Simulation summary

Compound, Symmetry, Case, Functional, Result
As4S4, I-42m, -, r2SCAN meta-GGA, ion-clamped dielectric constant (r²SCAN) 5.44
Zn2InAl3O8, R-3m, -, r2SCAN meta-GGA, V/N 10.2 Å3/atom
Cd2ZnO3, Imm2, -, r²SCAN+rVV10, theoretical band gap 0.17 eV
MgCdSb4, F222, "temperature: 600, bands: hse06, carriers: holes, doping: 19", strained cells' stresses (r²SCAN+rVV10), longitudinal elastic modulus (AMSET input) 57 GPa
Y4As3Se, I4/mmm, -, r2SCAN meta-GGA, current spin polarization (I_maj − I_min)/(I_maj + I_min) 0.00 %; lowest intraband plasma frequency over all polarization directions 3.67 eV; largest plasma energy ħω_p along any direction 3.88 eV; product of bulk resistivity and electron mean free path 27.6 10⁻¹⁶ Ω m²; best-axis resistivity scaling figure of merit ρ0 × λ 26.4 10⁻¹⁶ Ω m²; ρ0λ along the worst transport axis 30.4 10⁻¹⁶ Ω m²
Cu3Be, P4/mmm, -, r2SCAN meta-GGA, shear elastic modulus 62 GPa; Young's modulus E 165 GPa
WH2, P63mc, -, r2SCAN meta-GGA, net magnetization 0.00 μB/atom
L21 Fe2TiGe, -, -, r2SCAN meta-GGA, theoretical band gap 0.51 eV